r²SCAN predicts that cubic SrLaAuGe (110) (#216) (slab thickness = 7.9 Å) has an average distance from each atom to its closest neighbor of 3.169 Å, a slab thickness between the outermost nuclei of 5.842 Å and a shortest interatomic distance of 3.075 Å.

HSE03+SOC gives orthorhombic TiPt₂ (010) (#71) (slab thickness = 5.7 Å) a theoretical bandgap of 0.00 eV.

GGA-PBEsol gives trigonal Sc₂MnCo₃ (#164) a volume of 13.3 Å^3/atom.

PET-MAD-S 1.6 (machine-learned potential) gives Mg2Cd3SSe4 (Cm) a volume of 27.0 Å^3/atom.

HSE06 gives a phosphorus-on-sulfur substitution (next to 6 Pb) in monoclinic Pb₃Sn₂S₅ (#12) (1 out of 15) a theoretical E_gap (HOMO-LUMO) of 0.000 eV.

HSE06 predicts that a neutral Mg interstitial in Mg6NiO8 (Fm-3m) (30-atom cell, from the pure elements) (remark: doubtful: it includes the strain energy of another functional's geometry) has an energy of formation of -5.44 eV.

PET-OMat-S (machine-learned potential) predicts that a neutral Ta vacancy (next to 2 Mo and 6 Ta) in Ta7Mo (Im-3m) (32-atom cell, Ta-rich) has an energy of formation of 2.90 eV.

SevenNet-0+D3(BJ) (machine-learned potential) gives an arsenic-on-sulfur substitution (site 5 of 5) in trigonal Mg₃Zn₅S₅Te₃ (#156) (1 out of 15) a substitutional energy of 1.89 eV.

SCAN+rVV10 gives a neutral molybdenum vacancy in tetragonal NbW₃Mo₂ (#123) (24-atom host supercell, chemical potentials taken from the elemental phases) (remark: doubtful: it includes the strain energy of another functional's geometry) an energy of formation of 3.92 eV.

HSE06 gives a cadmium-on-zinc substitution in trigonal MgYAu₂Zn₂ (#164) (1 out of 12) a substitutional energy of 0.30 eV.

GGA-PBEsol predicts that hexagonal LaZnSi (#194) has an electronic density of states near the Fermi level (within about 0.4 eV) of 0.623 states/eV per atom.

HSEsol gives a (100)-oriented film of Sc₂Se (thickness ≈ 7 Å, Ag substituted for the outermost Sc) (remark: doubtful: this k-mesh is coarse for a metal) a WF of 4.02 eV.

r²SCAN gives Ca2AgGaSe4 (I-42m) a volume of 30.0 Å^3/atom.

HSE12 predicts that tetragonal HfCu₄Zn₄ (110) (#139) (slab thickness = 11.9 Å) has a WF of 4.36 eV.

PET-OMAD-S (machine-learned potential) gives orthorhombic BaZn₂Al₅ (100) (#71) (slab thickness = 10.6 Å) a surface energy σ of 0.65 J m-2.

HISS predicts that monoclinic ScIrO₄ (001) (#14) (slab thickness = 7.0 Å) has a theoretical bandgap of 1.02 eV.